DFT results

Q: What does r2SCAN on r2SCAN+rVV10 geometries give for a surface W atom (bonded to 10 W, and to N of the adsorbate; 0.1 Å above the adsorbate-free surface's top heavy atom; one of 4 alike) beside the adsorbed product of the step Ti(NMe2)4 → Ti(NMe2)3* + NMe2* on pristine tungsten (110) substrate (at a coverage of 0.88/nm²) (remark: the product may have lower forms)?
A: The ground-state Bader charge of W is 0.26 e, the QTAIM charge of W in the presence of the core hole, including the hole's charge is -0.32 e and the initial-state W 4f7/2 CLS range over like atoms (max − min) is 0.19 eV.